DFT results

At the the Bethe-Salpeter equation for an X-ray absorption spectrum (on r2SCAN's bands) level, Be₂Pb₂AsP₃ (C2, No. 5) shows a σ_abs at the first Be K-edge XAS peak (BSE) of 1.80 Mb.